First-principles data

[r²SCAN] amorphous Ga-Zn mixed oxide with a molar Ga-to-Zn ratio of 2:1, O atom (bonded to 2 Ga and 1 Zn; 2.69 Å from the defect) at interstitial H (charge -1; as H on metal; nearest metals Ga at 1.6 Å, Zn at 1.8 Å, Ga at 3.0 Å, Ga at 3.1 Å and Ga at 3.2 Å) (remark: such values missed their lab check; a learned potential made the glass; usually not the lowest form at this charge; includes a lasting rearrangement of the glass): C_Q(¹⁷O) = 4.98 MHz, EFG asymmetry parameter η = 0.32
[HSE06 on r²SCAN geometries] amorphous oxide with a metal composition of In:Ga:Zn = 1:1:2, O atom (bonded to 2 Ga and 1 Zn; 2.84 Å from the defect) at interstitial H (charge +1; as a hydroxyl; nearest metals Zn at 2.5 Å, Zn at 2.5 Å, In at 2.7 Å, In at 2.7 Å and In at 2.7 Å) (remark: such values missed their lab check; a learned potential made the glass; includes a lasting rearrangement of the glass): C_Q(¹⁷O) = 4.89 MHz
[r²SCAN] amorphous In-Ga oxide (In:Ga = 1:1), O atom (neighbours Ga at 1.86 Å (which has 4 O), Ga at 1.95 Å (6 O), In at 2.09 Å (6 O); 2.39 Å from the defect) at interstitial H (charge -1; as H on metal; nearest metals Ga at 1.5 Å, In at 2.0 Å, In at 2.8 Å, Ga at 3.1 Å and In at 3.5 Å) (remark: such values missed their lab check; a learned potential made the glass; usually not the lowest form at this charge): C_Q(¹⁷O) = 5.51 MHz, EFG asymmetry parameter η = 0.22
[r²SCAN] amorphous In-Zn oxide (In:Zn = 1:2), O atom (bonded to 2 In and 2 Zn; 2.61 Å from the defect) at interstitial H (charge -1; as H on metal; nearest metals Zn at 1.6 Å, In at 2.2 Å, Zn at 2.4 Å, In at 3.1 Å and Zn at 3.1 Å) (remark: such values missed their lab check; a learned potential made the glass; usually not the lowest form at this charge): C_Q(¹⁷O) = -3.04 MHz, EFG asymmetry parameter η = 0.24
[HSE06 on r²SCAN geometries] amorphous Ga2O3, O atom (bonded to 2 Ga at 1.84 to 1.90 Å), defect-free, quenched sample 6 (remark: such values missed their lab check; a learned potential made the glass): C_Q(¹⁷O) = -4.83 MHz
[r²SCAN] amorphous Ga-Zn mixed oxide with a molar Ga-to-Zn ratio of 1:1, O atom (bonded to 1 Ga and 3 Zn; 3.03 Å from the defect) at an O vacancy (charge +2; the missing O was bonded to 2 Ga and 1 Zn; nearest metals Zn at 1.8 Å, Ga at 2.0 Å, Ga at 2.4 Å, Ga at 3.0 Å and Zn at 3.2 Å) (remark: such values missed their lab check; a learned potential made the glass): C_Q(¹⁷O) = 3.84 MHz, EFG asymmetry parameter η = 0.61
[r²SCAN] amorphous oxide with a metal composition of In:Ga:Zn = 2:1:1, O atom (bonded to 3 In; to 4 In without the defect; 3.04 Å from the defect) at an O vacancy with one H 3.4 Å away (charge -1; as H on metal; the missing O was bonded to 3 In and 1 Zn; the metals nearest to the vacant site are Ga at 1.6 Å, In at 1.7 Å, In at 2.4 Å, Zn at 3.0 Å and In at 3.6 Å) (remark: such values missed their lab check; a learned potential made the glass; metals trap two of the electrons, and in HSE06 such forms are almost never as stable as charge +1): C_Q(¹⁷O) = -5.36 MHz, EFG asymmetry parameter η = 0.74
[LAK on r²SCAN geometries] amorphous In-Ga mixed oxide with a molar In-to-Ga ratio of 1:2, O atom (bonded to 1 In and 2 Ga; 3.03 Å from the defect) at interstitial H (charge -1; as H on metal; nearest metals Ga at 1.8 Å, In at 2.0 Å, In at 2.7 Å, Ga at 3.2 Å and In at 3.4 Å) (remark: such values missed their lab check; a learned potential made the glass; usually not the lowest form at this charge): C_Q(¹⁷O) = 4.39 MHz
[HSE06 on r²SCAN geometries] amorphous In-Ga mixed oxide with a molar In-to-Ga ratio of 1:5, O atom (bonded to 3 Ga at 1.86 to 1.89 Å), undefected host, quenched structure no. 4 (remark: such values missed their lab check; a learned potential made the glass): C_Q(¹⁷O) = 5.78 MHz
[r²SCAN] amorphous In-Zn oxide (In:Zn = 1:5), O atom (neighbours Zn at 1.89 Å (which has 4 O), Zn at 1.95 Å (4 O), Zn at 1.98 Å (4 O), Zn at 2.05 Å (4 O); 3.9 Å from the defect) at an O vacancy (charge +2; the missing O was bonded to 2 In and 2 Zn; nearest metals In at 2.2 Å, Zn at 2.2 Å, In at 2.4 Å, Zn at 2.5 Å and Zn at 3.2 Å) (remark: such values missed their lab check; a learned potential made the glass; the structure isn't a minimum in HSE06): C_Q(¹⁷O) = -1.68 MHz, EFG asymmetry parameter η = 0.81
[HSE06 on r²SCAN geometries] amorphous oxide with a metal composition of In:Ga:Zn = 1:1:4, O atom (bonded to 1 In and 3 Zn; 2.96 Å from the defect) at interstitial H (charge -1; as H on metal; nearest metals Zn at 1.7 Å, In at 2.0 Å, Zn at 2.8 Å, In at 3.3 Å and Zn at 3.4 Å) (remark: such values missed their lab check; a learned potential made the glass; usually not the lowest form at this charge): C_Q(¹⁷O) = -3.37 MHz
[HSE06 on r²SCAN geometries] amorphous In-Zn mixed oxide with a molar In-to-Zn ratio of 2:1, O atom (bonded to 3 In and 1 Zn; 3.07 Å from the defect) at interstitial H (charge -1; as a hydroxyl; nearest metals Zn at 2.4 Å, In at 2.8 Å, In at 2.9 Å, In at 3.0 Å and In at 3.1 Å) (remark: such values missed their lab check; a learned potential made the glass; metals trap two of the electrons, and in HSE06 such forms are almost never as stable as charge +1): C_Q(¹⁷O) = 2.08 MHz
[LAK on r²SCAN geometries] amorphous In-Ga oxide (In:Ga = 3:1), O atom (bonded to 2 In and 2 Ga; 2.92 Å from the defect) at an O vacancy (charge 0; the missing O was bonded to 3 In; nearest metals In at 1.6 Å, In at 2.2 Å, In at 2.6 Å, In at 2.8 Å and Ga at 3.0 Å) (remark: such values missed their lab check; a learned potential made the glass): C_Q(¹⁷O) = 3.18 MHz
[r²SCAN] amorphous In-Ga-Zn oxide (In:Ga:Zn = 1:2:1), O atom (bonded to 1 In, 1 Ga and 1 Zn at 1.85 to 2.06 Å), defect-free, quenched sample 8 (remark: such values missed their lab check; a learned potential made the glass): C_Q(¹⁷O) = 4.47 MHz, EFG asymmetry parameter η = 0.28
[r²SCAN] amorphous oxide with a metal composition of In:Ga:Zn = 10:1:1, O atom (bonded to 3 In and 1 Ga at 1.87 to 2.34 Å), undefected host, quenched structure no. 7 (remark: such values missed their lab check; a learned potential made the glass): C_Q(¹⁷O) = -2.70 MHz, EFG asymmetry parameter η = 0.74
[LAK on r²SCAN geometries] amorphous oxide with a metal composition of In:Ga:Zn = 4:1:1, O atom (bonded to 3 In and 1 Ga; 2.57 Å from the defect) at interstitial H (charge -1; as H on metal; nearest metals Ga at 1.6 Å, In at 2.8 Å, In at 3.1 Å, In at 3.3 Å and Ga at 3.3 Å) (remark: such values missed their lab check; a learned potential made the glass; usually not the lowest form at this charge): C_Q(¹⁷O) = -2.22 MHz
[HSE06 on r²SCAN geometries] amorphous oxide with a metal composition of In:Ga:Zn = 2:1:2, O atom (bonded to 3 In; 3.16 Å from the defect) at an O vacancy with one H 2.2 Å away (charge -1; as H on metal; the missing O was bonded to 3 In and 1 Ga; the metals nearest to the vacant site are Ga at 1.6 Å, In at 2.2 Å, In at 2.5 Å, In at 2.5 Å and Ga at 3.4 Å) (remark: such values missed their lab check; a learned potential made the glass; it may ionize in a larger cell; metals trap two of the electrons, and in HSE06 such forms are almost never as stable as charge +1): C_Q(¹⁷O) = 6.00 MHz
[r²SCAN] amorphous Ga-Zn mixed oxide with a molar Ga-to-Zn ratio of 1:2, O atom (bonded to 4 Zn at 1.90 to 2.04 Å), undefected host, quenched structure no. 4 (remark: such values missed their lab check; a learned potential made the glass): C_Q(¹⁷O) = 1.88 MHz, EFG asymmetry parameter η = 0.29
[LAK on r²SCAN geometries] amorphous In-Zn mixed oxide with a molar In-to-Zn ratio of 5:1, O atom (bonded to 3 In; 3.77 Å from the defect) at an O vacancy (charge 0; the missing O was bonded to 3 In; nearest metals In at 1.8 Å, In at 1.9 Å, In at 2.4 Å, Zn at 3.0 Å and In at 3.8 Å) (remark: such values missed their lab check; a learned potential made the glass): C_Q(¹⁷O) = 3.95 MHz
[r²SCAN] amorphous oxide with a metal composition of In:Ga:Zn = 4:2:3, O atom (bonded to 1 In and 2 Ga; 2.84 Å from the defect) at an O vacancy with one H 2.2 Å away (charge -1; as H on metal; the missing O was bonded to 1 In, 1 Ga and 2 Zn; the metals nearest to the vacant site are Zn at 1.4 Å, Ga at 1.5 Å, Zn at 2.0 Å, In at 2.4 Å and Zn at 3.4 Å) (remark: such values missed their lab check; a learned potential made the glass; it may ionize in a larger cell; metals trap two of the electrons, and in HSE06 such forms are almost never as stable as charge +1): C_Q(¹⁷O) = 5.32 MHz, EFG asymmetry parameter η = 0.51
[r²SCAN] amorphous In-Ga oxide (In:Ga = 2:1), O atom (bonded to 3 In at 2.07 to 2.09 Å), defect-free, quenched sample 6 (remark: such values missed their lab check; a learned potential made the glass): C_Q(¹⁷O) = 4.46 MHz, EFG asymmetry parameter η = 0.52
[HSE06 on r²SCAN geometries] amorphous In-Zn mixed oxide with a molar In-to-Zn ratio of 1:1, O atom (bonded to 2 In and 1 Zn; 3.17 Å from the defect) at interstitial H (charge +1; as a hydroxyl; nearest metals In at 2.6 Å, In at 2.7 Å, In at 2.8 Å, Zn at 3.0 Å and In at 3.1 Å) (remark: such values missed their lab check; a learned potential made the glass): C_Q(¹⁷O) = 2.63 MHz
[r²SCAN] amorphous Ga-Zn mixed oxide with a molar Ga-to-Zn ratio of 5:1, O atom (bonded to 2 Ga and 1 Zn; 3.33 Å from the defect) at an O vacancy (charge +2; the missing O was bonded to 3 Ga and 1 Zn; nearest metals Zn at 2.3 Å, Ga at 2.4 Å, Ga at 2.5 Å, Ga at 2.6 Å and Ga at 3.2 Å) (remark: such values missed their lab check; a learned potential made the glass; includes a lasting rearrangement of the glass): C_Q(¹⁷O) = 5.44 MHz, EFG asymmetry parameter η = 0.51
[LAK on r²SCAN geometries] amorphous oxide with a metal composition of In:Ga:Zn = 5:1:6, O atom (bonded to 2 In and 2 Zn; 3.37 Å from the defect) at an O vacancy with one H 2.0 Å away (charge -1; as H on metal; the missing O was bonded to 1 In, 1 Ga and 1 Zn; the metals nearest to the vacant site are Zn at 1.6 Å, Ga at 1.7 Å, In at 2.3 Å, Zn at 3.4 Å and In at 3.4 Å) (remark: such values missed their lab check; a learned potential made the glass; it may ionize in a larger cell; metals trap two of the electrons, and in HSE06 such forms are almost never as stable as charge +1; the sign means little, as η is near 1): C_Q(¹⁷O) = 3.19 MHz
[r²SCAN] amorphous oxide with a metal composition of In:Ga:Zn = 1:3:2, O atom (bonded to 1 In and 3 Zn; to 1 In and 2 Zn without the defect; 3.14 Å from the defect) at an O vacancy (charge 0; the missing O was bonded to 2 In and 2 Zn; nearest metals Zn at 1.4 Å, In at 1.8 Å, Zn at 2.3 Å, In at 3.1 Å and Zn at 3.2 Å) (remark: such values missed their lab check; a learned potential made the glass): C_Q(¹⁷O) = -3.20 MHz, EFG asymmetry parameter η = 0.50
[r²SCAN] low-density a-InGaZnO4 (ρ = 5.53 g/cm³), O atom (bonded to 2 In and 2 Zn; 3.53 Å from the defect) at an O vacancy with one H 2.7 Å away (charge -1; as H on metal; the missing O was bonded to 1 Ga and 2 Zn; the metals nearest to the vacant site are Ga at 1.4 Å, Zn at 1.8 Å, Ga at 2.9 Å, Zn at 3.4 Å and Ga at 3.7 Å) (remark: such values missed their lab check; a learned potential made the glass; metals trap two of the electrons, and in HSE06 such forms are almost never as stable as charge +1): C_Q(¹⁷O) = -3.35 MHz, EFG asymmetry parameter η = 0.65
[HSE06 on r²SCAN geometries] amorphous oxide with a metal composition of In:Ga:Zn = 1:3:6, O atom (bonded to 1 In, 1 Ga and 1 Zn; 3.37 Å from the defect) at an O vacancy (charge 0; the missing O was bonded to 1 Ga and 3 Zn; nearest metals Ga at 1.4 Å, Zn at 1.7 Å, Zn at 1.8 Å, Zn at 2.5 Å and Zn at 3.5 Å) (remark: such values missed their lab check; a learned potential made the glass): C_Q(¹⁷O) = 5.05 MHz
[LAK on r²SCAN geometries] amorphous oxide with a metal composition of In:Ga:Zn = 2:1:3, O atom (bonded to 3 In; to 3 In and 1 Zn without the defect; 3.31 Å from the defect) at an O vacancy (charge +2; the missing O was bonded to 3 In and 1 Zn; nearest metals Zn at 2.1 Å, In at 2.2 Å, In at 2.4 Å, In at 2.6 Å and In at 3.5 Å) (remark: such values missed their lab check; a learned potential made the glass; includes a lasting rearrangement of the glass): C_Q(¹⁷O) = 4.05 MHz
[HSE06 on r²SCAN geometries] amorphous oxide with a metal composition of In:Ga:Zn = 3:2:1, O atom (bonded to 2 In and 2 Ga; 3.39 Å from the defect) at an O vacancy holding one H (charge +1; as H on metal; the missing O was bonded to 2 In, 1 Ga and 1 Zn; nearest metals Ga at 1.9 Å, Zn at 2.1 Å, In at 2.3 Å, In at 2.7 Å and In at 3.2 Å) (remark: such values missed their lab check; a learned potential made the glass): C_Q(¹⁷O) = 2.84 MHz
[HSE06 on r²SCAN geometries] amorphous In-Ga-Zn oxide (In:Ga:Zn = 2:3:1), O atom (bonded to 2 In and 1 Ga; 3.84 Å from the defect) at interstitial H (charge +1; as a hydroxyl; nearest metals Ga at 2.5 Å, In at 2.7 Å, In at 2.9 Å, Zn at 3.1 Å and Ga at 3.1 Å) (remark: such values missed their lab check; a learned potential made the glass): C_Q(¹⁷O) = 5.32 MHz
[LAK on r²SCAN geometries] amorphous In-Zn oxide (In:Zn = 1:3), O atom (bonded to 1 In and 3 Zn; 3.04 Å from the defect) at interstitial H (charge -1; as H on metal; nearest metals Zn at 1.6 Å, Zn at 1.7 Å, Zn at 2.7 Å, In at 2.9 Å and Zn at 3.2 Å) (remark: such values missed their lab check; a learned potential made the glass; usually not the lowest form at this charge; includes a lasting rearrangement of the glass): C_Q(¹⁷O) = -2.60 MHz
[r²SCAN] amorphous oxide with a metal composition of In:Ga:Zn = 1:4:1, O atom (bonded to 3 Ga; 2.55 Å from the defect) at an O vacancy holding two H (charge 0; as two H on metals; the missing O was bonded to 3 Ga and 1 Zn; nearest metals Ga at 1.7 Å, Ga at 2.0 Å, Ga at 2.4 Å, Zn at 2.7 Å and Ga at 3.5 Å) (remark: such values missed their lab check; a learned potential made the glass): C_Q(¹⁷O) = 5.67 MHz, EFG asymmetry parameter η = 0.42